Simulation summary

crystal & symmetry & method & result \\
\hline
In$_{3}$Fe$_{2}$Hf$_{3}$ & P$\bar{6}$2m, no. 189 & DFT-r2SCAN & Fermi-level density of states 0.41 per eV per atom \\
(NH4)2TiF6 & P-3m1 & DFT-HSE06 & calculated E$_{gap}$ 7.14 eV \\
CaNi2In5 & Immm & DFT-r2SCAN & Fermi-level density of states 0.32 per eV per atom \\
FeZrSc$_{2}$ & Imm2, no. 44 & DFT-r2SCAN & net spin moment 0.00 μB/atom \\
MnGeTeO$_{6}$ & P$\bar{3}$1c, no. 163 & r2SCAN+U & cell volume per atom 11.3 Å3/atom \\
VLi$_{2}$KO$_{4}$ & I$\bar{4}$2m, no. 121 & DFT-r2SCAN & K 3p electron count per atom (filled states) 6.0; K 3p-band center vs. VBM (occupied states) -10.57 eV; V 3d electron count per atom (filled states) 3.0; V 3d-band center vs. VBM (occupied states) -2.60 eV; O 2p electron count per atom (filled states) 5.0; O 2p-band center vs. VBM (occupied states) -1.50 eV \\
CrRu3Al2 & Cmmm & DFT-r2SCAN & cell volume per atom 13.1 Å3/atom \\
ZrMgLa$_{2}$ & P4/mmm, no. 123 & DFT-r2SCAN & absorption cross section per unit volume of a small sphere in water from 400 to 700 nm 16 μm²/μm³; absorption cross section per unit volume of a small sphere in water from 700 to 1350 nm 3.6 μm²/μm³ \\
V$_{2}$Ba$_{3}$S$_{7}$ & P6$_{3}$, no. 173 & r2SCAN+rVV10 & electron density-of-states effective mass 5.6 m_0; N$_{C}$ (300 K) 3.4e+20 per cm³; CB1–CB2 separation within the CBM spin channel 0.14 eV; energy offset to the CBM of the other spin channel 0.27 eV; m$_{h}$* 1.8 m_0; hole density-of-states effective mass 4.2 m_0 \\
Ga$_{2}$Cu$_{2}$La & I4/mmm, no. 139 & DFT-r2SCAN & imaginary part of the interband dielectric function at 0.5 eV 56; imaginary part of the interband dielectric function at 0.75 eV 39; imaginary part of the interband dielectric function at 1 eV 28; imaginary part of the interband dielectric function at 1.25 eV 19; imaginary part of the interband dielectric function at 1.5 eV 14; imaginary part of the interband dielectric function at 2 eV 8.1 \\
Ba2SrCu2 & P4/mbm & DFT-r2SCAN & E$_{f}$ 0.05 eV atom⁻¹ \\
Ga$_{6}$NiMgCa$_{2}$ & P$\bar{3}$m1, no. 164 & DFT-r2SCAN & mean Ca Bader volume 14.8 Å^3; mean Mg Bader volume 7.1 Å^3; mean Ni Bader volume 15.2 Å^3; mean Ga Bader volume 24.1 Å^3 \\